[rVV10] NbTe2 [P-6m2], sheet, 3 layers: N(E) within ~0.2 eV of EF = 1.045 states/eV per atom
[MGGAC] LaY5Al4 [P4/mmm], (101) surface, 10.5 Å film (remark: doubtful): N(E) within ~0.2 eV of EF = 0.701 states/eV per atom